First-principles data

rhombohedral Ta6Zn7(01-12) surface (R-3m) was studied in DFT-r2SCAN, where its work function equals 4.29 eV.
Within r²SCAN+rVV10, rhombohedral SrHfAs2(10-14) surface (R-3m) is found to have a work function of 3.79 eV.
Within DFT-PBEsol, cubic Nb6InSb(211) surface (Pm-3) is found to have a work function of 4.01 eV.
Within DFT-r2SCAN, the (0001) surface of PaNi3 (P63/mmc) (no spin) is found to have a work function of 3.85 eV.
tetragonal Sr3NbO5(110) surface (P4/mmm) was studied in r²SCAN+rVV10, where its work function equals 2.56 eV.
Within DFT-r2SCAN, the (110) surface of Co2P (Pnma) is found to have a work function of 4.70 eV.
orthorhombic Sn3SbTe2(103) surface (Immm) was studied in r²SCAN+rVV10, where its work function equals 4.53 eV.
Within DFT-r2SCAN, hexagonal Zr5Al3C(11-20) surface (P63/mcm) is found to have a work function of 4.42 eV.